{"formula": "In₅GaP₃Sb₃", "sg": "Pmm2, no. 25", "xc": "PBEsol", "reflectivity R(λ = 589 nm) [%]": 40.08, "real part of the complex refractive index at 589 nm": 4.025, "real part of the complex refractive index at 193 nm": 0.851, "extinction coefficient k at 193 nm": 2.177}
{"formula": "Sc₃PtNi₂", "sg": "P4/mmm, no. 123", "xc": "r²SCAN", "cell volume per atom [Å3/atom]": 16.3}
{"formula": "MnAg₃Se₄", "sg": "I4̄2m, no. 121", "case": "ferromagnetic", "xc": "PBEsol", "magnetic moment [μB/atom]": 0.26}
{"formula": "trigonal Se", "sg": "P3121", "case": "+4.5% uniaxial strain along [11-20], other dimensions held", "xc": "r2SCAN+D3(BJ)", "m_e* [mₑ]": 0.25}
{"formula": "W₂Pt₂AlCu", "sg": "P2₁/m, no. 11", "xc": "SCAN", "electronic density of states near the Fermi level (within about 0.4 eV) [states/eV per atom]": 0.494}
{"formula": "Mn₃Sn", "sg": "Fm3̄m, no. 225", "case": "-4.5% axial strain in the [001] direction", "xc": "PET-OMat-S (machine-learned potential)", "remark": "not the ground state", "total energy per atom referenced to zero strain [meV per atom]": 7.329, "longitudinal stress in uniaxial tension (+) or compression (−) [GPa]": -4.108}
{"formula": "ordered NbCoGe₀.₅Si₀.₅", "sg": "Pmc2₁, no. 26", "case": "8 GPa", "xc": "r²SCAN", "distance from niobium to the furthest atom in its first coordination sphere [angstrom]": 2.908, "volume strain ε_V [%]": -3.243}
{"formula": "Ti₈Ge", "sg": "I4/mmm, no. 139", "xc": "PET-MAD-S 1.6 (machine-learned potential)", "G_H [GPa]": 44.20, "polycrystalline Young's modulus (Hill) [GPa]": 115.4, "stiffness matrix element C11 [GPa]": 168.8, "stiffness matrix element C12 [GPa]": 59.74, "stiffness matrix element C13 [GPa]": 76.89, "stiffness matrix element C33 [GPa]": 129.2}
{"formula": "NiZn₂Al", "sg": "P6₃/mmc, no. 194", "xc": "r²SCAN", "cell volume per atom [Å3/atom]": 13.6}
{"formula": "Sn₂N₂Se", "sg": "P6₃/mmc, no. 194", "xc": "r²SCAN", "cell volume per atom [Å3/atom]": 15.9}
{"formula": "MnCoCdSi", "sg": "P4mm, no. 99", "case": "+3.6% biaxial (100) strain at constant perpendicular cell length", "xc": "PBEsol", "calculated band gap E_g [eV]": 0.00}
{"formula": "C₂H₇N₃O₂", "sg": "P1̄, no. 2", "case": "2 GPa", "xc": "r2SCAN+D4", "calculated band gap E_g [eV]": 3.90}
{"formula": "Ca2NbN3", "sg": "C2/c", "case": "on the lattice of Sr2NbN3", "xc": "r²SCAN", "avg. NN distance r_NN [angstrom]": 2.105, "mean distance between the Ca site and its first-shell neighbors [angstrom]": 2.628}
{"formula": "HfV₂In", "sg": "P4/mmm, no. 123", "xc": "SCAN", "remark": "not the ground state; doubtful", "electronic density of states near the Fermi level (within about 0.2 eV) [states/eV per atom]": 1.290, "Fermi velocity averaged over the Fermi surface [10⁵ m/s]": 2.211}
{"formula": "monoclinic benzene (C6H6)", "sg": "P21/c", "case": "-1.5% biaxial strain in the (001) plane", "xc": "r2SCAN+D3(BJ)", "total energy per atom referenced to zero strain [meV per atom]": 0.189, "⟨σ_∥⟩ (tension positive) [GPa]": -0.227}
{"formula": "SmSF", "sg": "P4/nmm", "case": "at 16 GPa", "xc": "r2SCAN+SOC", "magnetic moment [μB/atom]": 1.66}
{"formula": "Fe₃Ir", "sg": "P6₃/mmc, no. 194", "case": "+3% biaxial (0001) strain at constant perpendicular cell length", "xc": "r²SCAN", "remark": "doubtful", "total energy per atom referenced to zero strain [meV per atom]": 44.50}
{"formula": "ordered Sn₀.₅Ge₀.₅S₀.₅Te₀.₅", "sg": "Pm, no. 6", "case": "-3% axial strain in the [010] direction", "xc": "TPSS", "remark": "doubtful: the gap is so narrow that the bands may be inverted", "m_e* [mₑ]": 0.29}
{"formula": "LaCu₂O₄", "sg": "I4₁/a, no. 88", "xc": "r²SCAN", "remark": "doubtful: the cell's symmetry or starting geometry may have kept it from a lower structure", "formation energy from the elements [eV per atom]": -1.85}
{"formula": "SrLi6Zn4", "sg": "P-6m2", "case": "on the lattice of SrMg6Zn4", "xc": "LDA", "electronic density of states near the Fermi level (within about 0.4 eV) [states/eV per atom]": 0.513}
{"formula": "ZrNiAgSi₂", "sg": "I4̄m2, no. 119", "xc": "SevenNet-0 (machine-learned potential)", "cell volume per atom [Å3/atom]": 15.8}
{"formula": "coesite (SiO2)", "sg": "C2/c", "case": "-2% biaxial strain in the (100) plane", "xc": "Vashishta (force field)", "total energy per atom referenced to zero strain [meV per atom]": 2.812, "⟨σ_∥⟩ (tension positive) [GPa]": -1.950}
{"formula": "hafnium silicate", "sg": "Cmmm, no. 65", "case": "+2.4% biaxial (010) strain at constant perpendicular cell length", "xc": "MACE-MPA-0 (machine-learned potential)", "total energy per atom referenced to zero strain [meV per atom]": 24.02, "⟨σ_∥⟩ (tension positive) [GPa]": 14.86}
{"formula": "Cs₂PoI₆", "sg": "Fm3̄m, no. 225", "case": "biaxially strained by +1.5% in the (110) plane", "xc": "HSE12", "calculated direct band gap [eV]": 2.807}